Calculated properties

## Ti3Sn7O20(010) slab (space group Cmmm)
r2SCAN meta-GGA results
surface energy σ: 1.04 J/m^2

## AgMg2GaS4(102) slab (space group I-42m)
r2SCAN+rVV10 results
surface energy σ: 0.72 J/m^2

## K3In4Bi4(100) slab (space group Immm)
r2SCAN+rVV10 results
surface energy σ: 0.40 J/m^2

## BaNbS3(210) slab (space group Pm-3m)
r2SCAN meta-GGA results
surface energy σ: 0.62 J/m^2

## Sr3Zn2As4(10-1) slab (space group C2/m)
r2SCAN meta-GGA results
surface energy σ: 0.64 J/m^2

## CoNiGa2(103) slab (space group P4/mmm)
r2SCAN meta-GGA results
surface energy σ: 1.63 J/m^2

## Zr2AlN(10-11) slab (space group P63/mmc)
DFT (PBEsol) results
surface energy σ: 1.88 J/m^2

## Zn2SiO4-III(100) slab (space group Pnma)
r2SCAN meta-GGA results
surface energy σ: 0.96 J/m^2

## Th2Ge (space group I4/mcm), (101) surface
r2SCAN meta-GGA results
surface energy σ: 1.36 J/m^2

## Zn2Zr3O8(10-13) slab (space group P63mc)
r2SCAN meta-GGA results
surface energy σ: 0.98 J/m^2

## SrLaFeRuO6(100) slab (space group Pc)
r2SCAN meta-GGA results
remark: may be polar
surface energy σ: 1.39 J/m^2

## TiCo4Ga3(100) slab (space group I4/mmm)
r2SCAN meta-GGA results
surface energy σ: 1.83 J/m^2